First-principles data

Ta3Be2 intermetallic (space group P4/mbm) / HSE06 (remark: not checked against measurements) / (ρ₀λ)_a, constant mean free path: 12.1 ×10⁻¹⁶ Ω m² / c-axis ρ₀λ figure of merit in the constant-mean-free-path approximation: 6.80 ×10⁻¹⁶ Ω m² / ρλ averaged over directions at constant λ: 9.60 ×10⁻¹⁶ Ω m²
Mg3Pt2Al intermetallic (space group Fd-3m), r²SCAN geometry / LAK / ρ₀λ product (constant mean free path approximation): 17.7 ×10⁻¹⁶ Ω m²
reaction Ru(EtCp)(dmpd)* → Ru(cyclo[C(CHCH3)CHCHCHCH])(dmpd)* + H* on Ru(0001) precovered with 1.3 dmpd per nm², 1.59 nm² cell, dmpd: 2,4-dimethylpentadienyl / optB88-vdW//rev-vdW-DF2 (remark: the same calculation in rev-vdW-DF2 missed its lab check on clean surfaces' barriers) / intrinsic activation energy of the surface step, from the adsorbed reactant: 0.73 eV
an O vacancy near the interface of amorphous HfO2 on monolayer WSe2, 1.5 Å into the amorphous HfO2 from interface 2, at a site bonded to 3 Hf, Fermi level at the VBM of monolayer WSe2, against O2 molecules / r2SCAN+rVV10 (remark: one site in one model; not checked against measurements) / defect formation energy in charge state +1: 5.16 eV / defect formation energy in charge state 0: 6.78 eV
NiAl (nickel monoaluminide) (space group Pm-3m), Co-on-Ni substitution / RPBE on r2SCAN geometries (remark: not checked against measurements) / solution energy of Co relative to bulk Co and bulk Ni: 0.25 eV
amorphous indium gallium zinc oxide with an atomic ratio of In:Ga:Zn = 2:1:1, O atom (bonded to 2 In and 1 Ga at 1.88 to 2.12 Å), defect-free, melt-quenched sample 6 / HSE06 on r2SCAN geometries (remark: such values missed their lab check; a learned potential made the glass) / C_Q(¹⁷O): 5.68 MHz
HF on mixed Cl/NH-terminated β-Si3N4(0001), 6.0 Cl and 6.0 NH per nm², adsorbed as the whole molecule, 0.67 per square nanometre / RPA@PBEsol//r2SCAN+rVV10 (remark: not checked against measurements; at best metastable, as a reacted form is lower in r2SCAN+rVV10) / E_ads (negative for stable adsorption): -0.10 eV
a-In-Zn-O (cation ratio In:Zn = 1:2), O atom (bonded to 2 In and 2 Zn; 3.25 Å from the defect) at an O vacancy holding one H (charge +1; as H on metal; the missing O was bonded to 2 In and 2 Zn; nearest metals Zn at 2.0 Å, Zn at 2.1 Å, In at 2.1 Å, In at 2.4 Å and Zn at 3.4 Å) / r²SCAN (remark: such values missed their lab check; a learned potential made the glass) / C_Q(¹⁷O): -1.31 MHz / EFG tensor asymmetry: 0.66
gaseous GaH2(AsH3)⁻, singlet, anion of: (arsine)dihydridogallium / ωB97X-D3(BJ) / ZPVE: 0.908 eV / harmonic wavenumber of the lowest-frequency vibration: 22 1/cm / max. harmonic vib. freq.: 2245 1/cm
substitutional Ag on the Pt site in freestanding 1T-PtSe2 monolayer / HSE06 (remark: the spin is unsure; such sites, shapes and spins missed their lab check) / total spin moment, charge state +1: 0.0 Bohr magnetons / total spin moment, charge state -1: 0.0 Bohr magnetons
Hf0.5Zr0.5O2 in the antipolar Pbca structure with a cation-site Si doping level of 6.25%, lattice-matched to the polar phase's (111) plane under +2% biaxial strain, own minimum-energy orientation, cation disorder from a single Hf15Zr15Si2O64 SQS / LDA (remark: not checked against measurements) / computed band gap Eg (counting any defect levels): 3.55 eV
amorphous SiO2 with 4.1 OH per nm², reaction O-H* + Mo(PhEt)2 → O-Mo(PhEt)(PhEt·H)* (Mo(PhEt)2 = bis(ethylbenzene)molybdenum) at a full inhibitor layer of (dimethylamino)trimethylsilane (bound by SiMe3(NMe2) + H* → SiC3H9* + C2H7N; 2.8 per nm²), 1.45 nm² cell / optB88-vdW//r2SCAN+rVV10 (remark: not checked against measurements; a spectator ligand has slipped on or left its metal; an unconfirmed saddle; one patch of a glass that a learned potential made; the slab has a lower form) / transition-state level, with the zero of energy at the separated reactants: 2.54 eV / surface reaction barrier starting from the adsorbed state: 3.51 eV / shift of the transition-state energy by the inhibitor, inhibited less uninhibited surface, each at its best site: 3.04 eV
otherwise H-terminated Si(001)-2×1, band of the Ge-H stretch of GeH2 bonded to two Si (the higher in wavenumber of 2 such; one mode per cell) at the reacting site before the step Cl* + H* → HCl(g) (with one atom from each of two neighbouring top atoms that aren't dimerised (GeH-Cl and GeH-H); each site atom also has an outer H), 2.4 nm² surface cell / GGA-PBEsol / band position (harmonic approximation): 2067 1/cm
glassy phosphosilicate network of composition Si32P4O74 with 0.125 P atoms per Si, one H2 molecule, static, min.-energy site, 1 cell, d(center–nearest atom) = 3.02 Å in pristine glass, min. contact d(H···O) = 2.79 Å / r2SCAN+rVV10 (remark: the glass is a bond-switching model) / net Bader charge on the molecule: 0.00 e / molecular bond length: 0.747 Å / maximum host-atom displacement: 0.17 Å / glass-network distortion energy ΔE_dist: 0.00 eV
clean molybdenum (110) surface, MoCl5 adsorbed on a full inhibitor layer of 1,2,4-triazole (bound by triazole → C2H3N3*; 2.6 per nm²), surface cell area 1.54 nm² / rev-vdW-DF2//r2SCAN+rVV10 (remark: not checked against measurements) / molecular adsorption energy (negative if bound): -2.11 eV
the asymmetric 71° grain boundary (0 -1 1)/(2 -3 1) in δ-Ni2Si / PBEsol + Landauer transport (remark: the same calculation in r2SCAN missed its lab check on pure metals' clean boundaries) / specific resistance: 1.23 fΩ m² / average reflection probability R for electrons incident from the (0 -1 1) grain: 43.3 % / average reflection probability R for electrons incident from the (2 -3 1) grain: 45.7 % / G/A (Landauer): 0.3633 ×10¹⁵ S/m²
polar orthorhombic (Pca21) ZrO2 with Ca on 3.12% of the cation sites and compensating vacancies on 1.56% of the O sites, clamped to the polar phase's (001) plane at +2% biaxial strain, in its own lowest orientation, one quasi-random Zr31CaO63 cell / GGA-PBEsol (remark: not checked against measurements) / ΔE vs. polar Pca21 film: -13.4 meV per formula unit
amorphous HfO2 surface bearing 6.7 OH groups per nm², MoOF4 adsorbed, supercell area 1.19 nm², p_gas = 10 Pa / transition-state theory on HSE06-D3(BJ)//r2SCAN+rVV10 (remark: not checked against measurements; includes a rearrangement of the surface; one patch of a glass that a learned potential made; the adsorbed molecule has a nearly broken bond) / log10 of the equilibrium fractional coverage by the intact molecule at 250 °C, ignoring reactions: 0.0
amorphous In-Ga-Zn oxide (In:Ga:Zn = 1:3:2), O atom (bonded to 2 Ga and 1 Zn; 2.85 Å from the defect) at interstitial H (charge -1; as a hydroxyl; nearest metals Zn at 2.4 Å, In at 2.7 Å, In at 2.8 Å, Ga at 2.8 Å and Ga at 3.0 Å) / r²SCAN (remark: not checked against measurements; a learned potential made the glass; it may ionize in a larger cell; metals trap two of the electrons, and in HSE06 such forms are almost never as stable as charge +1; without the cell's charged background, about 0.2 eV higher per unit of positive charge; with the core hole its sign may differ) / initial-state contribution to the O 1s binding energy shift from the average over O atoms in the defect-free film: 0.05 eV / initial-state O 1s core-level shift (CLS) from the same atom's binding energy in the pristine structure: -0.31 eV
pair of neutral S and Co atoms in vacuum, lowest electronic state found, unrestricted calculation / scalar-relativistic r2SCAN / number of spin-up minus spin-down electrons with the atoms 0.6 Å apart: 1 / number of spin-up minus spin-down electrons with the atoms 0.7 Å apart: 1 / number of spin-up minus spin-down electrons with the atoms 0.8 Å apart: 1 / number of spin-up minus spin-down electrons with the atoms 0.9 Å apart: 1 / number of spin-up minus spin-down electrons with the atoms 1 Å apart: 3 / number of spin-up minus spin-down electrons with the atoms 1.1 Å apart: 3
the gas-phase dissociative electron attachment e⁻ + MoI → Mo + I⁻ / PBE0-D3(BJ)//ωB97X-D3(BJ) (remark: not checked against measurements) / 0 K thermochemical limit for the reaction: -0.37 eV
unsupported (001) nanosheet of 6 cation layers taken from the θ polymorph of Al2O3 (C2/m), planes indexed in a 11.8 × 2.9 × 5.6 Å lattice, strained by +2% along both in-plane axes, bare surfaces / r2SCAN+rVV10 (remark: not checked against measurements) / ECN of cation layer 1 from each surface, averaged over the two sides: 3.6 / ECN of cation layer 2 from each surface, averaged over the two sides: 4.5 / ECN of cation layer 3 from each surface, averaged over the two sides: 4.8
bare Pt(111), ordered monolayer of the thiol C11H24S (R-SH → RS* + ½ H2, R = undecyl), 4.28 molecules per nm², 2 per cell / optB88-vdW on rev-vdW-DF2 geometries (remark: not checked against measurements) / energy of reaction per attached molecule starting from the unfunctionalised substrate and the gas (negative if downhill): -2.68 eV
the gas-phase oxidative addition Ru(CO)4 + SiH2Cl2 → RuH(SiHCl2)(CO)4 / ωB97X-D3(BJ) / q(Ru) (Hirshfeld, reactant 1): 0.13 e / separation between the Si and H atoms of the second reactant's reacting bond: 1.47 Å / Mayer bond order of the reacting Si-H bond in the second reactant: 0.94 / q_Hirshfeld(Si) in reactant 2: 0.35 e
elementary step Si(CH3)2* → SiCH3* + CH3* on θ-CuAl2(001) with Al termination / harmonic transition-state theory on rev-vdW-DF2 (remark: this method missed its lab check on barriers) / log10(kf/s⁻¹) at 200 °C: 2.9 / log10(kf/s⁻¹) at 300 °C: 4.6 / log10(kf/s⁻¹) at 400 °C: 5.8 / log10 of the reverse reaction rate per site in s⁻¹ at unit coverages and 300 °C: 4.4
surface-bound Ti(C6H6)2 on silicon-terminated C54-TiSi2(111) / r2SCAN+rVV10//rev-vdW-DF2 (remark: the same calculation in rev-vdW-DF2 missed its lab check) / adsorption energy (negative values indicate binding): -1.16 eV / reaction energy of formation from solid titanium, gaseous CH4 and gaseous H2: 13.15 eV
nonpolar Pbcn phase of HfO2 with 3.12% cation-site Gd and 1.56% anion-site F substitution, fully relaxed, single Hf31GdO63F SQS / GGA-PBEsol (remark: not checked against measurements) / energy referenced to the polar Pca21 structure: 67.3 meV per formula unit
gas-phase dissociative electron attachment e⁻ + AlCl(NMe2)2 → AlCl(NMe2) + NMe2⁻ / PBE0-D3(BJ)//ωB97X-D3(BJ) (remark: not checked against measurements) / 0 K thermochemical limit for the reaction: 3.27 eV
C2HF5 → CF3CHF + F (gas phase), parent molecule: pentafluoroethane / ωB97M-V//ωB97X-D3(BJ) (remark: not checked against measurements) / energy required to break the bond at T = 0 K: 5.04 eV
amorphous Ta2O5 surface bearing 4.7 OH groups per nm², tricarbonyl(trimethylenemethane)ruthenium adsorbed on a full inhibitor layer of ethanol (bound by EtOH + OH* → C2H5O* + H2O; 4.7 per nm²), less one molecule per cell,, surface cell area 1.27 nm² / transition-state theory on HSE06-D3(BJ)//r2SCAN+rVV10 (remark: not checked against measurements; one patch of a glass that a learned potential made; the slab has a lower form; with estimated vibrations) / Arrhenius activation energy for molecular desorption (250 °C): 0.60 eV / log10 of the molecular desorption rate constant in s⁻¹ at 150 °C: 10.4 / log10 of the molecular desorption rate constant in s⁻¹ at 250 °C: 11.8 / log10 of the molecular desorption rate constant in s⁻¹ at 350 °C: 12.7
amorphous indium gallium zinc oxide with an atomic ratio of In:Ga:Zn = 2:3:1, O atom (bonded to 2 In, 1 Ga and 1 Zn; 3.09 Å from the defect) at an O vacancy (charge +2; the missing O was bonded to 1 In, 1 Ga and 1 Zn; nearest metals In at 2.8 Å, Zn at 2.9 Å, Ga at 3.1 Å, In at 3.3 Å and Ga at 3.5 Å) / LAK on r2SCAN geometries (remark: such values missed their lab check; a learned potential made the glass; includes a lasting rearrangement of the glass) / C_Q(¹⁷O): -1.82 MHz
the gas-phase reaction TaCl4(NHEt) → TaHCl4 + HN=CHMe / transition-state theory on ωB97M-V//PBE0-D3(BJ) (remark: not checked against measurements; the saddle lies below the separated products) / log10 of the first-order rate coefficient at the high-pressure limit, in s⁻¹, at 200 °C: -4.2 / log10 of the first-order rate coefficient at the high-pressure limit, in s⁻¹, at 300 °C: -1.2 / log10 of the first-order rate coefficient at the high-pressure limit, in s⁻¹, at 400 °C: 1.0